First-principles data

Ti2SeS (space group Pmm2), +2.4% biaxial strain in the (010) plane; r²SCAN (remark: doubtful); DOS within ~0.2 eV of EF 0.158 states/eV per atom
ordered Sn0.375Si0.125Ge0.5 (space group R3), +1% isotropic strain within the (0001) plane; GGA-PBEsol; DOS within ~0.2 eV of EF 0.341 states/eV per atom; elastic strain energy 1.173 meV atom⁻¹; mean in-plane stress (negative in compression) 0.785 GPa